{"formula": "CaFeTeO6", "sg": "P312", "xc": "r2SCAN+U", "remark": "the magnetic order is undecided", "largest atom-resolved magnetic moment [μB]": 3.39, "magnetization [T]": 0.41, "magnetic energy difference ΔE = E_other − EFM (lowest-energy other order) [meV per magnetic atom]": 0.0}
{"formula": "Fe12SiB5", "sg": "I422", "xc": "DFT (r2SCAN)", "largest atom-resolved magnetic moment [μB]": 2.41, "magnetization [T]": 1.86, "unsigned degree of spin polarisation at EF [%]": 58, "magnetic energy difference ΔE = E_other − EFM (lowest-energy other order) [meV per magnetic atom]": 138}
{"formula": "Mg₂Al₃CrS₈", "sg": "R3̄m", "xc": "DFT (r2SCAN)", "largest atom-resolved magnetic moment [μB]": 2.77, "magnetization [T]": 0.00, "magnetic energy difference ΔE = E_other − EFM (lowest-energy other order) [meV per magnetic atom]": -5}
{"formula": "Cr₄SnSe₈", "sg": "F4̄3m", "xc": "DFT (r2SCAN)", "remark": "the magnetic order is undecided", "largest atom-resolved magnetic moment [μB]": 2.92, "magnetization [T]": 0.46, "unsigned degree of spin polarisation at EF [%]": 80, "magnetic energy difference ΔE = E_other − EFM (lowest-energy other order) [meV per magnetic atom]": 2}
{"formula": "DyMnO3", "sg": "Pnma", "xc": "r2SCAN+U", "remark": "4f moments left out", "largest atom-resolved magnetic moment [μB]": 3.34, "magnetization [T]": 0.82, "magnetic energy difference ΔE = E_other − EFM (lowest-energy other order) [meV per magnetic atom]": 4}
{"formula": "Co₄InO₈", "sg": "F4̄3m", "xc": "r2SCAN+U", "remark": "the magnetic order is undecided", "largest atom-resolved magnetic moment [μB]": 1.25, "magnetization [T]": 0.09, "magnetic energy difference ΔE = E_other − EFM (lowest-energy other order) [meV per magnetic atom]": 0.0}
{"formula": "TbFeO₃", "sg": "R3̄", "xc": "r2SCAN+U", "remark": "4f moments left out", "largest atom-resolved magnetic moment [μB]": 3.99, "magnetization [T]": 0.00, "magnetic energy difference ΔE = E_other − EFM (lowest-energy other order) [meV per magnetic atom]": -16, "expt.": "TbFeO3 (Pnma): ordered moment = 8.6 μB (for Tb, 1.5 K); TbFeO3 (orthorhombically distorted perovskite, Pnma): saturation magnetisation = 0.0137 T"}
{"formula": "PbCr₂SeO₈", "sg": "Cmmm", "xc": "r2SCAN+U", "largest atom-resolved magnetic moment [μB]": 2.41, "magnetization [T]": 0.00, "magnetic energy difference ΔE = E_other − EFM (lowest-energy other order) [meV per magnetic atom]": -46}